DFT results

Calculations on Os on the Ga site in wurtzite gallium nitride (space group P6_3mc) (charge 0, spin 1/2, about Cs symmetry, nucleus: Ga with 4 N at 1.94 to 1.97 Å, 3.32 Å from the atom with the most spin, mean of 2 alike) with DD-PBE0 on HSE06 geometries (remark: the isotropic part lacks core polarization) yield an isotropic ⁶⁹Ga hyperfine coupling a of 32.7 MHz and an axial ⁶⁹Ga hyperfine coupling b (A∥ = a + 2b) of 1.63 MHz.